DFT results

Compound  Space group  Case  Functional  Remark  Result
CZr  No. 225  solute Sb atoms, chemical-potential range limited by precipitation of the pure elements or by vacancies forming spontaneously, without other compounds as competing phases  optB86b-vdW on r2SCAN geometries  the same calculation in r2SCAN missed its lab check; this route is in doubt  equilibrium activation energy for diffusion by the Zr vacancy mechanism, relative to its most stable site (Zr-rich limit) 12.12 eV; Q (V_Zr mechanism, equilibrium, C-rich, from the most stable site) 9.05 eV
B2Zr  No. 191  solute Ga atoms, chemical-potential range limited by precipitation of the pure elements or by vacancies forming spontaneously, without other compounds as competing phases  optB86b-vdW on r2SCAN geometries  the same calculation in r2SCAN missed its lab check; may not be converged with the cell's size; this route is in doubt  equilibrium activation energy for diffusion by the Zr vacancy mechanism, relative to its most stable site (Zr-rich limit) 13.51 eV; Q (V_Zr mechanism, equilibrium, B-rich, from the most stable site) 6.53 eV